{"compound": "NbAs", "space_group": "I41md", "system": "freestanding 2.95 nm thick membrane with (001) surface orientation, made, asymmetric slab of 20 atomic layers, ordered N adlayer (8.3 atoms/nm²) on the Nb-terminated top surface, 300 K, transport along the lower-conductivity in-plane <100> direction", "method": "r2SCAN meta-GGA", "remark": "not checked against measurements", "width-normalised ballistic conductance for a chemical potential shift of -0.2 eV [G₀/nm]": 11.7, "width-normalised ballistic conductance for a chemical potential shift of -0.1 eV [G₀/nm]": 10.4, "width-normalised ballistic conductance for a chemical potential shift of +0.1 eV [G₀/nm]": 5.29, "width-normalised ballistic conductance for a chemical potential shift of +0.2 eV [G₀/nm]": 4.74}
{"compound": "reaction Ru(CH2CHCH2)2(cod)* → Ru(CH2CHCH2)(CH2CHCH)(cod)* + H* on Ru(0001) precovered with 7.5 NH per nm²", "system": "1.59 nm² cell, cod: 1,5-cyclooctadiene", "method": "r2SCAN+rVV10//rev-vdW-DF2", "remark": "the same calculation in rev-vdW-DF2 missed its lab check on clean surfaces' barriers; the layer has a lower arrangement that the search missed; any barrier to entering the layer is left out", "transition-state energy relative to the gas-phase reactant [eV]": -1.04}
{"compound": "gaseous SiHFI", "system": "name: fluoroiodosilyl radical", "method": "G0W0@ωB97X-D3(BJ)//ωB97X-D3(BJ)", "remark": "not checked against measurements", "BE of occupied level 1 (levels counted from the highest, degeneracies grouped) [eV]": 9.0, "BE of occupied level 2 (levels counted from the highest, degeneracies grouped) [eV]": 10.5, "BE of occupied level 3 (levels counted from the highest, degeneracies grouped) [eV]": 10.9, "BE of occupied level 4 (levels counted from the highest, degeneracies grouped) [eV]": 12.1, "BE of occupied level 5 (levels counted from the highest, degeneracies grouped) [eV]": 12.6, "BE of occupied level 6 (levels counted from the highest, degeneracies grouped) [eV]": 15.1}
{"compound": "zinc-blende SiGe", "system": "pair made of a silicon vacancy defect and phosphorus replacing germanium, ordered-alloy cell, N↑ − N↓ equivalent to 1 μB with defect charge 0 and 2 μB with defect charge -1", "method": "DD-r2SCAN", "remark": "the spin is unsure; such barriers missed their lab check, and real ones can be far lower", "Marcus barrier for electron capture in charge state 0 [eV]": 0.53, "Marcus hole-capture barrier, q = -1 [eV]": 0.15}
{"compound": "breaking of the Si–F bond in Si(OH)3-F by aqueous OH⁻", "system": "4 extra explicit H2O, [etchant] = 1 M, associative pathway", "method": "r2SCAN-D4/SMD//B3LYP-D4", "remark": "this method missed its lab check", "largest free energy barrier at 25 °C measured from the reactants or any preceding minimum [kJ/mol]": 44.8, "log10(k_Eyring/s⁻¹) per bond at 25 °C with 1 mol/L etchant": 4.9}
{"compound": "aqueous [Bi(NO3)(OH)(H2O)5]⁺", "system": "distorted pentagonal bipyramidal, singlet, ligand bound by 1 O; ligand, in any protonation state: nitrate", "method": "ωB97M-V/SMD//B3LYP-D4 with no outer waters", "Wiberg bond index between Bi and the ligand O atom": 0.07, "Bi–hydroxido Wiberg BO": 0.71, "lowest Wiberg index between bismuth and an aqua ligand": 0.21, "maximum bismuth–water bond order (Wiberg)": 0.26}
{"compound": "O-vacancy defect in an a-In-Zn-O film composition of In:Zn = 1:2 (atomic)", "system": "independent structural model 1 with 156 atoms", "method": "HISS", "remark": "a learned potential made the glass; not checked against measurements", "+2/0 transition level depth below the conduction band edge, from the global-minimum site of each charge state [eV]": -0.24}
{"compound": "an N vacancy with added F near the interface of h-BN on monolayer WSe2", "system": "1.9 Å into the h-BN from interface 1", "method": "HISS", "remark": "one site in one model; one charge is only metastable; includes a wider rearrangement of the stack; its depth differs with its charge; the same calculation in HSE06 missed its lab check", "CTL (+1/0) referenced to the VBM of single-layer WSe2 [eV]": -0.23}
{"compound": "O vacancy near the interface of an amorphous HfO2 layer on a WS2 monolayer", "system": "6.1 Å into the amorphous HfO2 from interface 1, total charge 0, reaction: the O vacancy + H2 → 2 H on its cations", "method": "RPBE + transition-state theory with a kT/h prefactor", "remark": "one path at one site in one model; the H2 is bound to the site; not checked against measurements", "log10(k_reverse [s⁻¹]) at 125 °C, incl. ZPE": -5.0, "log10(k_reverse [s⁻¹]) at 400 °C, incl. ZPE": 2.5}
{"compound": "Pca2₁ ZrO2 with 6.25% Nd on cation sites, compensated by vacancies on 1.56% of O sites", "system": "(111) film, equibiaxial strain -2%, one SQS realization (Zr30Nd2O63), lowest unconstrained path found for polarization switching in 32 f.u.", "method": "r2SCAN meta-GGA", "remark": "not checked against measurements", "ΔEsw (switching barrier) [meV per formula unit]": 27.9}
{"compound": "α-Al2O3", "space_group": "R-3c", "system": "pair made of an oxygen vacancy defect and calcium replacing aluminum, charge +1, atom: Ca with 7 O at 2.10 to 2.87 Å, part of the defect", "method": "r2SCAN ΔSCF", "remark": "such values missed their lab check, which had only other elements", "Ca 2p core-level binding energy shift relative to substitutional Ca on the Al site in charge state -1 [eV]": 2.34, "initial-state Ca 2p binding-energy shift with respect to the Ca_Al defect with charge -1 [eV]": 2.59, "final-state relaxation contribution to the Ca 2p BE shift (reference: Ca on the Al sublattice at charge -1) [eV]": -0.25}
{"compound": "gaseous NbCl4", "system": "name: niobium tetrachloride", "method": "binary-encounter-Bethe (BEB) theory on G0W0 levels//ωB97X-D3(BJ)", "remark": "not checked against measurements", "total ionization cross section at an incident electron energy of 70 eV [Å²]": 18.0, "total ionization cross section at an incident electron energy of 100 eV [Å²]": 17.3, "total ionization cross section at an incident electron energy of 200 eV [Å²]": 13.4, "total ionization cross section at an incident electron energy of 500 eV [Å²]": 7.68, "total ionization cross section at an incident electron energy of 1000 eV [Å²]": 4.61}